Computed values

At the transition-state theory on r²SCAN+rVV10 level, MoO2Br2 adsorbed on a full inhibitor layer of aniline (bound by aniline → C6H6N* + ½ H2; 2.7 per nm²) on clean W(110) surface (simulation cell cross-section 1.48 nm²) (remark: not checked against measurements; with estimated vibrations) shows a log10(ν_des / s⁻¹) for desorption of the intact molecule at 400 °C of 19.1.